First-principles data

Task: estimate the r2SCAN+rVV10 result for single Ta atom on Se-deficient freestanding monolayer 1H-MoSe₂, one Se atom removed from the top surface (where it lands from above).
Answer: Bader charge on the Ta atom 0.84 e, local magnetic moment on the Ta atom from Hirshfeld partitioning 0.59 μB, total spin moment M_tot 1 μB, minimum Ta–Mo separation 2.56 Å and minimum Ta–Se separation 2.87 Å

Q: What does r2SCAN on r2SCAN+rVV10 geometries give for a surface Ta atom (bonded to 5 N, and to F of the adsorbate; 0.7 Å below the adsorbate-free surface's top heavy atom; one of 3 alike) beside reacted MoF6 (split into F5Mo (on N and Ta) and F (on Ta)) on TaN(100) (cubic, clean, distorted) (coverage 0.65 per nm²) (remark: the thin slab distorts; the surface is metastable, as it has a lower form; other products may be lower)?
A: The ground-state q_Bader(Ta) is 2.04 e, the Bader charge of Ta with the core hole (hole charge included) is 1.53 e and the full span of initial-state Ta 4f7/2 XPS shifts within the set of like atoms (highest − lowest) is 0.17 eV.

Task: estimate the r2SCAN on r2SCAN+rVV10 geometries result for a Ta atom (bonded to 5 Cl, and to O of the surface) of intact adsorbed TaCl5 on hydroxylated monoclinic HfO2(-111), with 2.3 terminal OH and 2.3 bridging OH per nm² (coverage 0.76 per nm²) (remark: a bond of the surface opens).
Answer: ground-state q_Bader(Ta) 2.62 e

Q: What does rev-vdW-DF2 give for Ta adatom on free-standing O-doped 1H-TaS₂ monolayer (one upper-face S replaced by O) (where it lands from below)?
A: The Bader charge on the Ta atom is 1.31 e, the local magnetic moment on the Ta atom from Hirshfeld partitioning is 0.00 μB, the total spin moment M_tot is 0 μB, the minimum Ta–S separation is 2.31 Å and the d(Ta-Ta)_min is 2.62 Å.

Task: estimate the r²SCAN result for Ta on Pt's site at the intrinsic stacking fault on (111) in Pt [Fm-3m].
Answer: tantalum Bader net charge at the nearest site to the fault plane 1.92 e, shortest interatomic distance from Ta at the site adjacent to the fault plane (closest site) 2.758 Å, Q_Bader(Ta), far from the fault 1.92 e, nearest-neighbor distance of Ta far from the fault 2.75 Å and relaxation volume Ω_rel in the bulk-like region distant from the fault 1.5 Å3

Task: estimate the r²SCAN result for a Ta atom (bonded to 5 O at 1.83 to 2.18 Å; 3.3 Å into the amorphous Ta2O5 from the electrode's outer plane) in a stack of metal-insulator-metal stack (amorphous Ta₂O₅, TiN(001) electrodes, O excess of 5.2 atoms/nm²) (remark: one small model of the interface).
Answer: q_Bader(Ta) in the ground state 2.98 e and occupancy gain of the atom carrying the core hole (states within about ±1 eV of EF) 0.39

Task: estimate the r²SCAN result for an extra Ta atom in amorphous MoN (relaxed from the largest voids, mean over sites) (remark: a learned potential made the glass).
Answer: net atomic charge of Ta at its resting site from Bader analysis 2.13 e, QTAIM atomic volume of Ta at the equilibrium position 11.2 Å3, magnetic moment on Ta at its relaxed site 0.0 μB and minimum interatomic distance to Ta at its resting site 2.01 Å

Q: What does r²SCAN give for Ta migration by the vacancy mechanism in NiAl [Pm-3m] (on Ni's site, paired with a vacancy of Ni)?
A: The Bader atomic charge of tantalum in the transition-state configuration is -1.47 e, the magnetic moment of Ta at the transition state is 0.27 μB, the V_rel (saddle point) is 16.2 Å3, the minimum Ta-Al distance at the transition state is 2.59 Å and the minimum Ta-Ni distance at the transition state is 2.76 Å.